Simulation summary

We ran HSE06 on the (Ge(Si) + Si(i)) complex in diamond cubic Si in Fd-3m (charge -1, spin 1/2, about Cs symmetry, nucleus: Ge with 4 Si at 2.34 to 2.53 Å, part of the defect and with the most spin) (remark: probably depends on the cell's size; sensitive to the k-mesh) and found that its Voronoi spin population of the atom is 0.131 electrons, its s contribution to the site's PAW-sphere spin magnetisation is 0.002 electrons and its PAW-sphere p spin population of the atom is 0.070 electrons.
When the As(O) defect in monoclinic HfO2 (charge +2, spin 1/2, on the O site with 3 Hf at a mean 2.08 Å, about C1 symmetry, nucleus: Hf with 6 O at 2.02 to 2.29 Å and 1 As at 2.83 Å, 2.83 Å from the atom with the most spin) is calculated with DD-PBE0 on HSE06 geometries (remark: this charge is never the stable one), the Voronoi spin population of the atom is 0.096 electrons.